Sc2AlC2 (I4/mmm) was studied in PBEsol, where its lowest optical-branch frequency at the BZ center (negative for an imaginary mode) equals 182.8 cm^-1.